{"formula": "C8H9N3O2S2", "sg": "P-1, no. 2", "xc": "HSE06+D3(BJ)", "formation energy per atom [eV atom⁻¹]": -0.17}
{"formula": "Ba1 Co1 H6 Na1", "sg": "F-43m, no. 216", "xc": "PET-OMat-S (machine-learned potential)", "formation energy per atom [eV atom⁻¹]": -0.39}
{"formula": "C1 Ga1 Ta1 Zr1", "sg": "P-3m1, no. 164", "case": "P-3m1 order with 17% unlike pairs", "xc": "r²SCAN", "formation energy per atom [eV atom⁻¹]": -0.73}
{"formula": "Ag2 As1 Cu1 Se4", "sg": "Ama2, no. 40", "xc": "PET-MAD-S 1.6 (machine-learned potential)", "formation energy per atom [eV atom⁻¹]": -0.07}
{"formula": "C14H14N4S4", "sg": "P-1, no. 2", "xc": "r2SCAN+D3(BJ)", "formation energy per atom [eV atom⁻¹]": 0.01}
{"formula": "Nb2TiSe6", "sg": "C2/m", "xc": "r2SCAN+D3(BJ)", "formation energy per atom [eV atom⁻¹]": -1.06}
{"formula": "Co4 Pb1 Sc5", "sg": "P4/mmm, no. 123", "xc": "PBEsol", "formation energy per atom [eV atom⁻¹]": -0.37}
{"formula": "Hf1 Nb3 Pt8", "sg": "Immm, no. 71", "xc": "SevenNet-l3i5 (machine-learned potential)", "formation energy per atom [eV atom⁻¹]": -0.81}
{"formula": "Al1 Co1 Mn2", "sg": "F-43m, no. 216", "xc": "r²SCAN", "formation energy per atom [eV atom⁻¹]": -0.24}
{"formula": "Mo1 S6 Ti2", "case": "atomically thin sheet", "xc": "r²SCAN", "formation energy per atom [eV atom⁻¹]": -1.13}
{"formula": "Al3 Cd2", "sg": "P-3m1, no. 164", "xc": "HSE06", "formation energy per atom [eV atom⁻¹]": 0.33}
{"formula": "Ag1 Nb4 Ru5", "sg": "C2/m, no. 12", "xc": "HSE06", "remark": "doubtful: it includes the strain energy of another functional's geometry", "formation energy per atom [eV atom⁻¹]": -0.24}
{"formula": "Bi2 Te1 Zn1", "sg": "R3m, no. 160", "xc": "HSE06+D3(BJ)", "formation energy per atom [eV atom⁻¹]": -0.13}
{"formula": "BaSn3O4", "sg": "P-62c", "xc": "HSE06", "remark": "doubtful: it includes the strain energy of another functional's geometry", "formation energy per atom [eV atom⁻¹]": -1.73}
{"formula": "Ir1 Nb2 O8 Ta1", "sg": "Imm2, no. 44", "xc": "HSE06", "remark": "doubtful: it includes the strain energy of another functional's geometry", "formation energy per atom [eV atom⁻¹]": -2.30}
{"formula": "Mn2 Os1 Si1", "sg": "F-43m, no. 216", "xc": "PBEsol", "formation energy per atom [eV atom⁻¹]": -0.31}
{"formula": "Ag1 Cu5 Ni2", "sg": "C2/m, no. 12", "xc": "HSE06", "remark": "doubtful: it includes the strain energy of another functional's geometry", "formation energy per atom [eV atom⁻¹]": 0.07}
{"formula": "Nb1 Pt1", "sg": "Pm-3m, no. 221", "xc": "r2SCAN+rVV10", "formation energy per atom [eV atom⁻¹]": -0.31}
{"formula": "Ba2 F2 Li2 S1 Te1", "sg": "P4mm, no. 99", "xc": "r²SCAN", "formation energy per atom [eV atom⁻¹]": -2.68}
{"formula": "C2 Se1 Sn1 Zr4", "sg": "P-6m2, no. 187", "xc": "HSE06", "formation energy per atom [eV atom⁻¹]": -1.16}
{"formula": "ordered FeS0.25Te0.75", "sg": "P4mm, no. 99", "xc": "vdW-DF-cx", "remark": "doubtful: it includes the strain energy of another functional's geometry", "formation energy per atom [eV atom⁻¹]": -0.03}
{"formula": "Sc2In3YN6", "sg": "P3m1", "xc": "HSE06", "remark": "doubtful: it includes the strain energy of another functional's geometry", "formation energy per atom [eV atom⁻¹]": -0.88}
{"formula": "Ru2Co3Ni2", "sg": "R3m", "xc": "PBEsol", "remark": "not the ground state", "formation energy per atom [eV atom⁻¹]": 0.16}
{"formula": "ordered PbZn0.5Hg0.5Te2", "sg": "P2/m, no. 10", "xc": "HSE06", "remark": "doubtful: it includes the strain energy of another functional's geometry", "formation energy per atom [eV atom⁻¹]": -0.28}